HSE06-D3(BJ)//r2SCAN+rVV10 gives the reaction PH3(g) → PH2* + H* (dissociative adsorption; PH2 goes to the In atom and H to the As atom) at two bonded surface atoms (bare In and bare As) on clean GaAs(110) (1.35 nm² cell) (remark: r2SCAN+rVV10 missed its lab check on barriers; the adsorbed state is at another site) an activation barrier relative to the adsorbed state of 1.60 eV.
HSE06-D3(BJ)//r2SCAN+rVV10 gives the reaction O-H* + (O)2Zr(NMe2)2* → (O)3Zr(NMe2)* + HNMe2 (later ligand exchange; following O-H* + Zr(NMe2)4 → O-Zr(NMe2)3* + HNMe2 and then O-H* + O-Zr(NMe2)3* → (O)2Zr(NMe2)2* + HNMe2; the grafted Zr is bonded to two O and one OH of the surface) on hydroxylated α-Al₂O₃(0001), with 15.3 bridging OH per nm² (1.37 nm² surface cell) (remark: r2SCAN+rVV10 missed its lab check on barriers) an activation energy of 0.08 eV, a back-reaction barrier from the surface-bound products of 0.99 eV and an overall Ea (max. rise from any state to a later state, incl. desorption) of 0.97 eV.
rev-vdW-DF2//r2SCAN+rVV10 gives the reaction O-In(NMe2)2* + H2O → O-In(NMe2)(OH)* + HNMe2 (co-reactant's ligand exchange; following O-H* + In(NMe2)3 → O-In(NMe2)2* + HNMe2; the grafted In is bonded to one O and one OH of the surface) on α-cristobalite SiO2(101) with 4.9 single silanols per nm² (1.63 nm² cell) (remark: r2SCAN+rVV10 missed its lab check on barriers; a barrierless path may exist; a lower path may exist; the starting surface has a lower form) an energy barrier relative to the adsorbed reactants of 0.23 eV, an ETS relative to the separated reactants of -0.52 eV, a back-reaction barrier from the surface-bound products of 0.38 eV and an overall Ea (max. rise from any state to a later state, incl. desorption) of 0.77 eV.
ωB97M-V//r2SCAN+rVV10 gives the reaction S-H* + WF6 → S-WF5* + HF (first ligand exchange) on zinc-blende ZnS(110) with 1 ML of H₂S (one per surface Zn), one third dissociated to SH + H (surface cell area 1.22 nm²) (remark: r2SCAN+rVV10 missed its lab check on barriers; the reference surface relaxed to a lower form) an activation barrier relative to the adsorbed state of 1.07 eV, a transition state energy with respect to the isolated reactants of 0.74 eV, a reverse barrier height with respect to the products in their adsorbed state of 1.00 eV and an effective energy barrier including the desorption step (largest climb from any state to any later state) of 1.07 eV.
RPBE//r2SCAN+rVV10 predicts that the etch step (*Si)SiF3 + HF(g) + NH3(g) → *SiH + NH3(g) + SiF4(g) (HF breaking the last Si-Si back bond, with NH3 as the proton's relay; once the site has reacted with 2 HF) on Si(110) surface with each topmost Si atom bonded to one H atom (1.25 nm² supercell) (remark: r2SCAN+rVV10 missed its lab check on barriers) has an activation barrier relative to the adsorbed reactants of 0.75 eV.
PBE0-D3(BJ) on r2SCAN+rVV10 geometries gives the reaction Si-N + H2 → Si-H + H-N of one molecule with one Si-N bond in amorphous Si4O5N2 (at the bond with the lowest transition state found) (remark: barely checked against measurements; a learned potential made the glass; probably about 0.2 eV too low, to judge by coupled cluster on molecules) an ETS − E(lowest state of the molecule beside the bond) of 0.90 eV.
r2SCAN+rVV10 predicts that the reaction GaCl3(g) → GaCl2* + Cl* (dissociative adsorption; GaCl2 goes to the Sb atom and Cl to the Ga atom) at two bonded surface atoms (bare Ga and bare Sb) on clean (110) surface of GaSb (surface cell area 1.58 nm²) (remark: this method missed its lab check on barriers) has an activation barrier relative to the adsorbed state of 0.87 eV, a transition state energy with respect to the isolated reactants of -1.22 eV and an activation energy of the reverse reaction of 0.47 eV.
HSE06-D3(BJ)//r2SCAN+rVV10 gives the etch step CH2F2(g) → CH2F (on 1 Ge) + F (on 1 Ge) (CH2F2 breaking its C-F bond) on bare Ge(111), with adatoms and rest atoms (2×2) (1.66 nm² supercell) (remark: not checked against measurements) an activation barrier relative to the adsorbed reactants of 1.41 eV, a barrier height relative to the separated reactants of 1.18 eV, a reverse barrier height of 2.64 eV and an overall Ea (max. rise from any state to a later state) of 1.41 eV.
HSE06-D3(BJ)//r2SCAN+rVV10 gives the reaction AsH2C(CH3)3(g) + CH3* → AsHC(CH3)3* + CH4(g) (exchange with a surface group; the molecule's H atom bonds to the surface group's C atom, and the rest of the molecule stays on the surface) at a surface Ga atom on otherwise clean GaAs(001) surface in its c(4×4)α reconstruction (with H on a neighbouring As, dimer in the middle of its block, 1.28 nm² surface cell) (remark: not checked against measurements) an activation barrier relative to the adsorbed state of 1.61 eV, a transition state energy with respect to the isolated reactants of 0.44 eV and a reverse barrier height with respect to the products in their adsorbed state of 0.93 eV.
rev-vdW-DF2//r2SCAN+rVV10 predicts that the reaction O-H* + SiMeCl3 → O-SiMeCl2* + HCl (first ligand exchange) on monoclinic HfO₂(-111) bearing 2.3 terminal OH and 2.3 bridging OH per nm² (hydroxylated) (1.31 nm² surface cell) (remark: r2SCAN+rVV10 missed its lab check on barriers; a lower path may exist) has a ΔE‡ from the start of the reaction path of 0.56 eV, an ETS relative to the separated reactants of -0.15 eV, a reverse activation barrier from an intermediate of 1.31 eV and an overall Ea (max. rise from any state to a later state, incl. desorption) of 0.67 eV.
HSE06-D3(BJ)//r2SCAN+rVV10 gives the etch step *Ga + *NH2 + HF(g) → *Ga-F + NH3(g) (HF turning NH2 into NH3; once the site has reacted with 1 HF) on GaN(10-10) with each surface Ga terminated by one F and each surface N by one H (0.99 nm² supercell) (remark: not checked against measurements; a higher saddle may lie on the way; the saddle covers only a later part of the step) an activation barrier relative to the adsorbed reactants of 1.22 eV and a barrier height relative to the separated reactants of 0.65 eV.
ωB97M-V//r2SCAN+rVV10 with a CCSD(T) cluster correction predicts that the reaction SiH4(g) + Cl* → SiH3* + HCl(g) (exchange with a surface group; the two bonds swap partners) at a surface Sn atom next to Ge on chlorine-terminated Ge(001)-2×1 surface (surface cell area 2.56 nm²) (remark: not checked against measurements) has an activation barrier relative to the adsorbed state of 1.85 eV, a transition state energy with respect to the isolated reactants of 1.62 eV, a reverse barrier height with respect to the products in their adsorbed state of 1.62 eV and an effective energy barrier including the desorption step (largest climb from any state to any later state) of 1.85 eV.
HSE06-D3(BJ)//r2SCAN+rVV10 predicts that the reaction Cl* + H* → HCl(g) (recombinative desorption) at two top atoms that face each other across a trough (Ga-Cl and P-H) on otherwise clean GaP(110) surface (1.25 nm² surface cell) (remark: r2SCAN+rVV10 missed its lab check on barriers; the saddle may be that of another motion) has an activation energy of 1.03 eV, a back-reaction barrier from the surface-bound products of 0.01 eV and an overall Ea (max. rise from any state to a later state, incl. desorption) of 1.41 eV.
r2SCAN+rVV10 predicts that the etch step (*N)2(*NH)Si(OH) + HF(g) + HF(g) → (*N)(*NH)SiF(OH) + *NH + HF(g) (HF breaking the Si-N back bond (to *N), with a second HF as the proton's relay) on (0001) face of beta-Si₃N₄ carrying 6.0 OH and 6.0 NH groups per square nanometer (1.50 nm² supercell) (remark: this method missed its lab check on barriers; a higher saddle may lie on the way; the saddle may be that of another motion; the surface is metastable, as it has a lower form) has an activation barrier relative to the adsorbed reactants of 1.31 eV, a barrier height relative to the separated reactants of 0.03 eV and an energy barrier for the back reaction from the adsorbed product complex of 0.77 eV.
ωB97M-V//r2SCAN+rVV10 predicts that the reaction AsH2C(CH3)3(g) → AsHC(CH3)3* + H* (dissociative adsorption) at two atoms of one trimer (bare As and bare As) on clean InAs(111)B-2×2 (1.92 nm² cell) (remark: r2SCAN+rVV10 missed its lab check on barriers) has an activation barrier relative to the adsorbed state of 2.38 eV, a transition state energy with respect to the isolated reactants of 1.84 eV, an activation energy of the reverse reaction of 2.32 eV and an energetic span of the reaction path (largest rise from any state to a later one) of 2.38 eV.
HSE06-D3(BJ)//r2SCAN+rVV10 gives the reaction AsH3(g) → AsH2* + H* (dissociative adsorption; AsH2 goes to the Al rest atom and H to the Al adatom) at an adatom and the nearest rest atom (bare Al and bare Al) on clean AlN(0001)-(2×2) surface with Al adatoms (1.00 nm² surface cell) (remark: r2SCAN+rVV10 missed its lab check on barriers; one fragment hasn't reached its own site) an energy barrier relative to the adsorbed reactants of 0.57 eV and an ETS relative to the separated reactants of -0.89 eV.